Computed values

Formula  Space group  Case  Theory  Remark  Result
orthorhombic CdAg2GeS2Se2  Fmm2  -  r2SCANh  -  calculated E_g 1.09 eV
In3Al2P3As2  Imm2  on the lattice of In3Ga2P3As2  HSE06 hybrid DFT  -  calculated direct gap E_g,dir 1.789 eV
tetragonal Pd3CaB  P4mm  -  HSE06 hybrid DFT  -  density of electronic states g(E) within roughly 0.2 eV on either side of the Fermi level 0.363 states/eV per atom; G_VRH 23.43 GPa; isotropic Young's modulus in the Voigt–Reuss–Hill (VRH) scheme 66.22 GPa; elastic modulus C11 174.5 GPa; elastic modulus C12 91.30 GPa; elastic modulus C13 110.7 GPa
cubic NiSi2  Fm-3m  +6.75% [110]/[001] shear strain  HISS  without LO-TO splitting  highest optical phonon frequency at Γ 373 cm-1
tetragonal CoRuZrSc  P4mm  (100) biaxial strain, ε = -1.2%  PET-OMat-S (machine-learned potential)  -  min. optical phonon freq. at Γ (imag. as negative) 120.8 cm-1
trigonal Zn2PbSrO2S2  P3m1  -  HSE06+BSE  -  BSE refractive index at 589 nm 2.613
tetragonal Rh2RuYC  P4/mmm  -  r2SCAN meta-GGA  -  density of electronic states g(E) within roughly 0.2 eV on either side of the Fermi level 0.628 states/eV per atom
cubic SbRh3  Pm-3m  keeping the VRh3 lattice  HSE06 hybrid DFT  -  density of electronic states g(E) within roughly 0.2 eV on either side of the Fermi level 0.251 states/eV per atom; mean carrier speed at the Fermi energy 5.379 10⁵ m/s
rhombohedral ZnCdMgS3  R3m  -  SevenNet-0 (machine-learned potential)  -  elastic modulus C44 17.83 GPa; ν (Hill average) 0.342; polycrystalline longitudinal sound velocity 4.843 km/s; transverse acoustic velocity v_T in polycrystalline form 2.374 km/s; Debye temperature from elastic constants 278.6 K
tetragonal Ir3Ti5  P4/mmm  -  r2SCAN meta-GGA  -  phonon resistivity ρ_ph perpendicular to c at T = 300 K 36.08 μΩ-cm; phonon-induced electrical resistivity in the c direction at 300 K 135.1 μΩ-cm; e-ph coupling constant 0.555; electronic mean free path at T = 300 K 5.657 nm
monoclinic ZnHgSeTe  Cc  -  DFT (PBEsol)  -  min. optical phonon freq. at Γ (imag. as negative) 28.83 cm-1
tetragonal AlAgGeSe4  I-4  -  DFT (PBEsol)  -  Debye temperature from elastic constants 223.2 K